Calculations on Li(C2H3N)(BF4) in P21/c with r2SCAN yield a theoretical direct gap E_g^dir of 7.75 eV.
Calculations on wurtzite ZnS in P63mc with r2SCAN yield an E_form of -0.98 eV atom⁻¹. In the lab, ZnS (sphalerite, F-43m) shows a formation enthalpy of -205.98 kJ/mol, or -1.0674 eV/atom (298.15 K).